Calculated properties

| crystal | system | method | remark | result |
|---|---|---|---|---|
| adsorbate-free Pt(111) surface | ordered monolayer of the carboxylic acid C7H5F9O2 (R-COOH → RCOO* + ½ H2, R = 1H,1H,2H,2H-perfluorohexyl), 3 molecules/nm², 1 per cell | optB88-vdW on rev-vdW-DF2 geometries | not checked against measurements; noisy by about 0.05 eV | work function of the bare surface 6.00 eV |
| amorphous SiO2 surface with a coverage of 4.1 OH/nm² | etch step (*O)SiF3 + HF(g) + MeOH(g) → *OH + CH3OH(g) + SiF4(g) (HF breaking the last Si-O back bond, with MeOH as the proton's relay; once the site has reacted with 2 HF), Si center with bond distances of 1.56, 1.57 and 1.57 Å to F and 1.60 Å to O before reaction, 1.60 Å bond cleaved, 1.45 nm² simulation cell | HSE06-D3(BJ)//r²SCAN+rVV10 with a CCSD(T) cluster correction | not checked against measurements; a better way to the gas may need less; one patch of a glass that a learned potential made; one site of one small amorphous model; the surface is metastable, as it has a lower form | E_des (both gaseous products together) 0.99 eV |